When the molecular H₂ interstitial defect in amorphous InGaO (In/Ga = 1/1) (mean across sites adjacent to voids) is calculated with DD-PBE0 (remark: a learned potential made the glass; not checked against measurements), the lowest single-hop E_a (H₂ → metal–H + OH, q = 0) is 0.54 eV and the lowest single-jump migration energy E_m of H₂ (charge 0) is 0.93 eV.
When the reaction MoClBr(g) → MoBr(g) + Cl(g) is calculated with PBE0-D3(BJ)//ωB97X-D3(BJ) (remark: not checked against measurements), the dissociation energy at 0 K is 3.86 eV.
We ran r²SCAN+rVV10 on the band of the symmetric Si-H stretch of SiH3 bonded to O (one mode per cell) at the reacting site after the step O-H* + SiH3(NSi2H6) → O-SiH3* + disilazane on OH-terminated α-Al₂O₃(0001) with 15.3 bridging OH nm⁻² (supercell cross-section 1.4 nm²) (remark: such values missed their lab check in r2SCAN+rVV10; the product may have lower forms) and found that its harmonic frequency is 2203 cm^-1, its 0→1 transition wavenumber (Morse oscillator estimate) is 2124 cm^-1 and its harmonic wavenumber ν̃ of the deuterated analogue (D instead of H) is 1574 cm^-1.
When the reaction Ru(chd)(CO)3 → Ru(chd)(CO)2* + CO* (Ru(chd)(CO)3 = tricarbonyl(1,3-cyclohexadiene)ruthenium) at a full inhibitor layer of pyridine (bound by pyridine → C5H4N* + ½ H2; 4.5 per nm²) on bare TiN(100) surface (A = 1.78 nm², P = 10 Pa) is calculated with transition-state theory on optB88-vdW//r²SCAN+rVV10 (remark: not checked against measurements; a higher saddle may lie on the way; from a constrained structure, not a true saddle; with estimated vibrations), the log10 of the back-reaction rate constant in s⁻¹ at 250 °C is 6.0.
When a phosphorus-for-nitrogen substitution (P(N)) in wurtzite gallium(III) nitride (space group P6₃mc) (charge +1, spin 1/2, about C1 symmetry, nucleus: Ga with 3 N at 1.93 Å and 1 P at 2.23 Å, 2.23 Å from the atom with the most spin) is calculated with HSE06 (remark: the isotropic part lacks core polarization), the isotropic hyperfine parameter a(⁶⁹Ga) is -47.4 MHz and the ⁶⁹Ga anisotropic hyperfine parameter b (A∥ = a + 2b) is -1.61 MHz.
We ran RPBE ΔSCF on r²SCAN+rVV10 geometries on a surface W atom (bonded to H and 10 W, and to C of the adsorbate; 0.1 Å above the adsorbate-free surface's top heavy atom) beside intact adsorbed SiMe3(NHSiMe3) on pristine W(110) (at a coverage of 0.88/nm²) (remark: its lab check passed, but had no case like this; at best metastable, as a reacted form is lower) and found that its Fermi-referenced W 4f7/2 XPS binding energy calibrated to a single measured peak is 31.23 eV and its E_B(W 4f7/2) − E_B(substrate W 4f7/2) is -0.16 eV.
When the gas-phase dissociation MgMe(NH2) → Mg(NH2) + CH3 is calculated with CCSD(T)//ωB97X-D3(BJ) (remark: not checked against measurements), the dissociation energy at 0 K is 2.75 eV.
We ran LAK on r²SCAN geometries on an O atom (bonded to 3 Ga; 2.75 Å from the defect) at an O vacancy (charge +2; the missing O was bonded to 1 In, 2 Ga and 1 Zn; nearest metals Ga at 2.1 Å, Ga at 2.2 Å, In at 2.7 Å, Ga at 3.0 Å and Zn at 3.1 Å) in non-crystalline In–Ga–Zn oxide with [In]:[Ga]:[Zn] = 2:1:1 (remark: such values missed their lab check; a learned potential made the glass; includes a lasting rearrangement of the glass) and found that its ¹⁷O quadrupole coupling constant (C_Q) is 4.98 MHz.
When the gas-phase dissociative ionization e⁻ + SiMe(SiH3) → Si(SiH3)⁺ + CH3 + 2 e⁻ is calculated with PBE0-D3(BJ)//ωB97X-D3(BJ) (remark: not checked against measurements), the 0 K thermochemical limit for the reaction is 10.74 eV.
We ran r²SCAN+rVV10 on an m-Hf₀.₅Zr₀.₅O₂ (111) slab in vacuum (P21/c, 5 cation layers) (bare, with alternating planes of hafnium and zirconium) (remark: not checked against measurements) and found that its mean surface M–(μ_2-O) bond distance is 2.00 Å, its average Bader charge of 2-fold coordinated surface O is -1.26 e, its mean surface M–(μ_3-O) bond distance is 2.15 Å, its average Bader charge of 3-fold coordinated surface O is -1.33 e, its mean surface M–(μ_4-O) bond distance is 2.21 Å and its average Bader charge of 4-fold coordinated surface O is -1.35 e.
When hexafluorobutadiene adsorbed on AlN(0001), with NH2 on three in four of the top Al atoms and NH3 on the rest (coverage 1.00 per nm², reacted: split into C4HF5 (with H from the surface, on N) and F (unbound), 1 C-F bond opened) is calculated with HSE06-D3//r²SCAN+rVV10 (remark: not checked against measurements; the slab has an unscreened polarization field; other products may be lower), the reaction energy for chemisorption from the gas, with reaction at the surface (negative = exothermic) is -2.31 eV.
When an O atom (bonded to 3 In; 3.40 Å from the defect) at an O vacancy holding one H (charge -1; as H on metal; the missing O was bonded to 3 In; nearest metals In at 1.9 Å, In at 2.0 Å, In at 2.4 Å, In at 2.7 Å and Zn at 4.0 Å) in amorphous indium-zinc oxide (5:1 In:Zn) is calculated with r²SCAN (remark: not checked against measurements; a learned potential made the glass; the structure isn't a minimum in HSE06; it may ionize in a larger cell; metals trap two of the electrons, and in HSE06 such forms are almost never as stable as charge +1; without the cell's charged background, about 0.2 eV higher per unit of positive charge; with the core hole its sign may differ), the O 1s XPS binding energy shift (initial-state approximation) referenced to the mean of all O sites in the defect-free film is 0.15 eV and the initial-state chemical shift of the O 1s XPS binding energy from the same atom's defect-free value is 0.00 eV.
When a free-standing (01-12) film of 6 cation layers cut from α (corundum, R-3c) Ga2O3 (indexed on a 5.0 × 5.0 × 13.4 Å cell, bare) is calculated with r²SCAN+rVV10 (remark: not checked against measurements), the layer-resolved ECoN averaged over both slab faces, cation layer 1 from the surface is 4.7, the layer-resolved ECoN averaged over both slab faces, cation layer 2 from the surface is 5.8 and the layer-resolved ECoN averaged over both slab faces, cation layer 3 from the surface is 5.7.
When Zn/Si co-doped rocksalt GaN with 16.7% Zn and 16.7% Si on the cation sites (no applied stress, one SQS realization with cell contents Ga₃₂Zn₈Si₈N₄₈) is calculated with PBEsol (remark: not checked against measurements), the lattice parameter a is 4.197 Å.
When the band of the Si-O stretch of OH bonded to Si (mixed with the motion of the slab's own bonds; 2 modes per cell) at the reacting site after the step Hf-O-H* + SiCl4 → Hf-O-SiCl3* + HCl (earlier: HfCl4 binds at O-H and loses Cl as HCl, then H2O replaces the grafted group's Cl with OH, releasing HCl (three times)) on low-cristobalite SiO₂(101) (single-silanol coverage: 4.9 nm⁻²) (supercell cross-section 1.6 nm²) is calculated with PBEsol (remark: such values missed their lab check in r2SCAN+rVV10; the product may have lower forms), the intensity-weighted ⟨ν̃_harm⟩ is 952 cm^-1.
We ran DD-r²SCAN on a titanium-for-hafnium substitution paired with a fluorine-for-oxygen substitution (Ti(Hf)–F(O)) in baddeleyite-type hafnia (ground-state configuration in each charge state) (remark: the supercell may bias an open shell's anisotropy; not checked against measurements) and found that its dE_f/dε_∥ ((001) biaxial strain, tension positive, charge state -1, E_F = E_VBM) is -39 meV/% and its formation energy change per unit tensile strain under [100] uniaxial stress, q = -1, E_F at the valence band maximum is -76 meV/%.
We ran r²SCAN-D4//ωB97X-D3(BJ) on the gas-phase dissociative ionization e⁻ + AsH2Ph → AsH2⁺ + Ph + 2 e⁻ (remark: not checked against measurements) and found that its 0 K thermochemical limit for the reaction is 12.54 eV.
We ran r²SCAN+rVV10 on the band of the umbrella of CH3 bonded to N (3 modes per cell) at the reacting site after the step Ge-H* + Hf(NEtMe)4 → Ge-Hf(NEtMe)3* + HNEtMe on H/Ge(100)-(2×1) at 1 ML coverage (one H on each dimerized Ge) (supercell cross-section 1.3 nm²) (remark: not checked against measurements; this method's intensities are noisy on Si and Ge, and weak ones by twofold or more; the product may have lower forms) and found that its infrared intensity per cell for polarization perpendicular to the surface is 6.2 km/mol.
When gaseous Y(OMe)2 (name: dimethoxoyttrium) is calculated with ωB97X-D3(BJ), the ZPE is 2.241 eV.
When a Ti vacancy in a stack of amorphous HfO2 between TiN(001) electrodes with 5.2 more O per nm² (interface 1, first electrode layer from the oxide, 5 nitrogen and 1 oxygen neighbours, N = 8.6×10¹³ cm⁻²) is calculated with r²SCAN (remark: one site in one model; includes another atom's leaving its site; only its sign was checked against measurements), the Δφ_bn (positive if EWF rises) is 0.00 eV.
We ran r²SCAN + T-matrix and Boltzmann transport on F on As's site in cubic BAs (space group F-43m) (neutral, F relaxed off the site, 1e20 defects/cm³) (remark: this method missed its lab check) and found that its phonon thermal conductivity at 300 K with the defect's mass mismatch but unchanged force constants is 239 W/m-K and its lattice thermal conductivity κ_L at 300 K including only the force-constant perturbation of the defect is 93.3 W/m-K.
We ran PBEsol ΔSCF on HSE06 geometries on the mean line of the regular Si atoms inside the Si0.5Ge0.5 in a stack of HfO₂/SiO₂ on Si₀.₅Ge₀.₅(001) pseudomorphically strained to Si (remark: one small model of the interface; the alloy is an ordered stand-in) and found that its Si 2p binding energy relative to the Si₀.₅Ge₀.₅ VBM, calibrated to one measured peak is 100.09 eV.
When V vacancy in VSi2 (space group P6222) is calculated with PBEsol (remark: the same calculation in r2SCAN missed its lab check on diffusion in compounds; a lower path may exist), the migration barrier in the basal plane is 4.85 eV, the Q⊥c (formation plus migration), stoichiometric crystal at 300 °C is 6.95 eV, the migration barrier along c is 4.85 eV and the activation enthalpy for diffusion parallel to c, ΔH_f + ΔH_m, at stoichiometry and 300 °C is 6.95 eV.
When Be on In's site in bixbyite In2O3 (space group Ia-3) (on the In site with 6 O neighbours at a mean 2.19 Å, net spin 1 μB at charge 0 and 0 μB at charge -1) is calculated with r²SCAN (remark: the same atoms are lower as another defect; from an extrapolated curve; such barriers missed their lab check, and real ones can be far lower), the Marcus barrier height for electron trapping at the defect with charge 0 is 0.08 eV.